Calculated properties

DFT (PBE) gives a neutral vacancy on the S sublattice (V_S) in a sheet of InS (indium(II) sulfide) (36-atom cell) (remark: doubtful) an E_vac − E_CBM of 4.8 eV.
DFT (PBE) predicts that Al incorporated on the Sn sublattice (Al_Sn) in a sheet of SnGeS2 (25% Al) (remark: doubtful) has an E_vac − E_CBM of 4.3 eV.
HSE06@PBE predicts that the (11-20) surface of InGaAlP3 (P3m1) (5.9 Å film) has an E_vac − E_CBM of 4.7 eV.
HSE06+D3(BJ) predicts that the (11-20) surface plane of CdScInO4 (#160) (3.5 Å film) has an E_vac − E_CBM of 3.7 eV.
DFT-LDA predicts that the (111) surface plane of cubic disilver oxide (10.9 Å film) has an E_vac − E_CBM of 5.0 eV.
DFT (PBE) gives a (11-20) thin film of MgSnAs2 (about 9 Å thick (on the ordered crystal's own axes), with Sb for the outermost As) an E_vac − E_CBM of 4.5 eV.
DFT (PBEsol) gives the (001) surface plane of scheelite-type bismuth orthoarsenate (5.8 Å film) an E_vac − E_CBM of 4.6 eV.
r2SCAN meta-GGA predicts that the (11-20) surface of HCdOCl (P63mc) (9.1 Å film) has an E_vac − E_CBM of 3.8 eV.
PBE+D3(BJ) predicts that a free-standing 2D crystal of WMo2S6 (#8) (1 layer) has an E_vac − E_CBM of 4.1 eV.
r2SCAN meta-GGA gives a (010) film of InAlN2 (about 12 Å thick (on the ordered crystal's own axes)) an E_vac − E_CBM of 4.0 eV.
HSE06 hybrid DFT gives the (010) surface of Ga2AlAsSb2 (Imm2) (4.2 Å film) an E_vac − E_CBM of 3.6 eV.
DFT-LDA predicts that the (11-20) surface of Zn2SeTe (P3m1) (4.2 Å film) has an E_vac − E_CBM of 3.1 eV.
LAK gives a free-standing 2D crystal of ScFeCl6 (#146) (2 layers) an E_vac − E_CBM of 6.4 eV.
r2SCAN meta-GGA gives the (100) surface plane of ZrTi3O8 (#65) (9.7 Å film) an E_vac − E_CBM of 5.7 eV.
DFT (PBE) gives the (11-20) surface of wurtzite ZnTe (P63mc) (4.3 Å film) an E_vac − E_CBM of 2.9 eV. As measured, ZnTe (F-43m) has an electron affinity of 3.5 eV (300 K).
PBEsol+D3(BJ) predicts that the (110) surface plane of AgAlTe2 (silver aluminum ditelluride) (#122) (11.0 Å film) has an E_vac − E_CBM of 3.9 eV.